[r²SCAN] (10-15)[1-210] symmetric tilt grain boundary of hcp Re (remark: this method missed its lab check; may depend on the cell's size): grain boundary formation energy = 1.62 J/m^2, excess volume per unit area = 0.08 Å
[r²SCAN] the Σ51 (117)[1-10] symmetric tilt grain boundary in fcc Rh (remark: this method missed its lab check): grain boundary formation energy = 1.437 J/m^2, excess volume per unit area = 0.22 Å
[RPBE] Σ29(730)[001] STGB in a bicrystal of fcc Al (remark: the same calculation in r2SCAN missed its lab check): σ_GB (grain boundary energy) = 0.537 J/m^2
[GGA-PBEsol] Σ29(423)[11-2] STGB in a bicrystal of fcc Cu (remark: the same calculation in r2SCAN missed its lab check): σ_GB (grain boundary energy) = 1.019 J/m^2
[RPBE] Σ73 (981)[-111] symmetric tilt grain boundary in bcc W (remark: the same calculation in r2SCAN missed its lab check): σ_GB (grain boundary energy) = 1.748 J/m^2
[r²SCAN] Σ3 (111)[1-10] symmetric tilt grain boundary (coherent twin) in fcc Au (remark: this method missed its lab check): grain boundary formation energy = 0.016 J/m^2, excess volume per unit area = 0.02 Å
[RPBE] the (41-54) twin boundary in hcp Ru (remark: the same calculation in r2SCAN missed its lab check): σ_GB (grain boundary energy) = 1.978 J/m^2
[r²SCAN] Σ43 (761)[-111] symmetric tilt grain boundary in bcc Nb (remark: this method missed its lab check): grain boundary formation energy = 0.729 J/m^2, excess volume per unit area = 0.07 Å